Calculated properties

| Formula | Space group | Case | Method | Remark | Result | experimental value |
|---|---|---|---|---|---|---|
| SiGe | Ama2 | (010) surface, 16.6 Å film, hydrogen-capped | PBE0@PBE | - | computed lowest direct bandgap 2.048 eV | - |
| Hf₂TiVO₈ | Pm | P at the O position (site 3 of 8), 1 in 16 | PBEsol | - | d_avg (doped site to nearest atom) 2.140 Å; relative variation of the volume per atom -6.916 % | - |
| Hf2Ta3NbC6 | Pm | F substituting for C (site 2 of 6), 1 in 12 | PBEsol | - | electronic DOS in a window of about ±0.4 eV centered on the Fermi energy 0.287 states/eV per atom | - |
| In2CO | P3m1 | (11-20) surface, 7.4 Å film | SevenNet-l3i5 (machine-learned potential) | - | specific surface energy 0.94 J/m2 | - |
| HfTiSi₂ | Pmc2₁ | (010) slab, 10.2 Å film | PBEsol | - | computed VBM–CBM gap 0.00 eV | - |
| HgZnSeTe | R3m | (11-20) surface, 8.6 Å film | r²SCAN | doubtful: it includes the strain energy of another functional's geometry | specific surface energy 0.23 J/m2 | - |
| GeSi2N4 | Pm | neutral Ge-on-Si antisite (site 1 of 4), 28-atom cell | PBE | - | mean outward relaxation of the nearest neighbours around the defect 0.079 Å; greatest distance moved by any host atom 0.083 Å | - |
| zinc monoxide | - | (101̄0) slab, 5.6 Å film | PBEsol | - | specific surface energy 0.92 J/m2 | - |
| HfRh₃ | Pm3̄m | (111) slab, 9.0 Å film | PBEsol | - | computed VBM–CBM gap 0.00 eV | bulk HfRh3 (Cu3Au type, Pm-3m): band gap 0 eV (a metal, no gap) |
| Co₂Cu | I4/mmm | (110) slab, 3.6 Å film | PET-OMat-S (machine-learned potential) | - | specific surface energy 2.17 J/m2 | - |
| In₅As₄Sb | I4̄m2 | - | MACE-MPA-0 (machine-learned potential) | - | volume 31.0 Å^3/atom | - |
| WMo₃S₈ | Pmm2 | neutral missing Mo atom (site 2 of 3), 24-atom cell | PBE+D3(BJ) | doubtful: the moment doesn't fit the electron count, so bands are partly filled on this k-mesh | total spin magnetic moment of the cell 0.990 Bohr magnetons; largest local magnetic moment (spin contribution) 0.244 Bohr magnetons | - |